Simulation summary

DFT-r2SCAN run on clinopyroxene zinc metasilicate in No. 15 finished: wavenumber shift per unit pressure of the highest-lying mode = -1.6 cm-1/GPa, −d ln ω_max/d ln V = -0.10, volumetric elastic modulus = 68 GPa; vs experiment: bulk modulus 75 GPa (clinopyroxene HT-C2/c)
DFT-r2SCAN run on pyrochlore yttrium ruthenate finished: wavenumber shift per unit pressure of the highest-lying mode = 5.0 cm-1/GPa, −d ln ω_max/d ln V = 1.50, minimum mode Grüneisen parameter γ_min (ω ≥ 50 cm-1) = 0.46, volumetric elastic modulus = 208 GPa